DFT results

crystal, case, theory, newly formed Sc–H bond distance in product 1 [angstrom], Mayer bond index for the Sc-H bond formed in the first product, Hirshfeld charge q(Sc) in the first product [e], r_B–N (new bond in product 2) [angstrom], Mayer bond index for the B-N bond formed in the second product, Hirshfeld partial charge q(B) in the second product [e]
the gas-phase ligand exchange Sc(Me-amd)Cp2 + BH3 → ScHCp2 + BH2N(C(CH3)(NCH3))(CH3), "Me-amd: N,N'-dimethylacetamidinate", ωB97X-D3(BJ), 1.82, 0.96, 0.40, 1.60, 1.62, 0.03